Calculated properties

1. wolframite NbInO₄, Nb-site Bi, sublattice concentration 1/4: HSE06 lattice constant a 4.868 angstrom, lattice constant b 5.820 angstrom, lattice constant c 5.190 angstrom, average distance from the dopant site to its 6 nearest neighbors 2.086 angstrom, ΔV_atom/V_atom 2.000 %
2. CuLa₃ [No. 123], La-site Sr (12-fold site), sublattice concentration 1/24: PBEsol lattice constant a 3.645 angstrom, lattice constant c 8.631 angstrom, average distance from the dopant site to its 12 nearest neighbors 3.769 angstrom, ΔV_atom/V_atom 2.289 %
3. Ta₂ZnO₆ [No. 136], Zn-site Ir, sublattice concentration 1/4: r2SCAN lattice constant a 4.758 angstrom, lattice constant c 9.142 angstrom, average distance from the dopant site to its 6 nearest neighbors 2.079 angstrom, ΔV_atom/V_atom 0.295 %
4. Ga4PAs3 [Pm]: PBEsol lattice constant a 6.861 angstrom, lattice constant b 3.963 angstrom, lattice constant c 13.14 angstrom
5. Cu₄AuLa [No. 216], Au-site Cd, sublattice concentration 1/4: r2SCAN lattice constant a 7.263 angstrom, average distance from the dopant site to its 16 nearest neighbors 3.045 angstrom, ΔV_atom/V_atom 1.032 %
6. beta-TaNO [No. 14], Ta-site Li, sublattice concentration 1/8: HSE06 lattice constant a 5.171 angstrom, lattice constant b 4.660 angstrom, lattice constant c 5.379 angstrom, average distance from the dopant site to its 7 nearest neighbors 2.191 angstrom, ΔV_atom/V_atom 0.234 %
7. A15 V3Ge [Pm-3n], Cr substituting for Ge, 12.5% Cr: r2SCAN lattice constant a 4.726 angstrom, average distance from the dopant site to its 12 nearest neighbors 2.613 angstrom, ΔV_atom/V_atom -0.609 %
8. AgBaI₃ [No. 12]: HSE06 lattice constant a 15.33 angstrom, lattice constant b 10.73 angstrom, lattice constant c 5.117 angstrom, volumetric mass density 4.940 g/cm³, average distance from each atom to its closest neighbor 2.978 angstrom, conventional unit-cell parameter β 90.73 °
9. CaZn [P63/mmc], Mg substituting for Zn (site 2 of 2), 1 in 16: r2SCAN (remark: doubtful: the k-mesh, or the interpolation on it, may be too coarse) lattice constant a 4.376 angstrom, average distance from the dopant site to its 3 nearest neighbors 2.630 angstrom, ΔV_atom/V_atom 0.834 %
10. L12 Pd3Sn [Pm-3m], Lu substituting for Sn, 12.5% Lu: r2SCAN lattice constant a 4.009 angstrom, average distance from the dopant site to its 12 nearest neighbors 2.853 angstrom, ΔV_atom/V_atom 0.574 %
11. Ag₄TeO₄S [No. 198], S-site Bi, sublattice concentration 1/4: r2SCAN lattice constant a 8.824 angstrom, average distance from the dopant site to its 4 nearest neighbors 2.014 angstrom, ΔV_atom/V_atom 2.911 %
12. CuMgNaF₆ [No. 149]: r2SCAN lattice constant a 5.110 angstrom, lattice constant c 4.857 angstrom